Task: estimate the r2SCAN result for Sm2Ta2O7Cl2 in C2/m (remark: 4f levels left out).
Answer: computed band gap Eg 3.72 eV

Q: What does r2SCAN give for Ga4SiO8 in C2/m?
A: The computed band gap Eg is 3.41 eV.

Q: What does r2SCAN give for NdNbO4 in C2/c (remark: 4f levels left out)?
A: The computed band gap Eg is 4.23 eV.

Q: What does r2SCAN+U give for KFe3(SO4)2(OH)6 in R-3m?
A: The computed band gap Eg is 2.20 eV.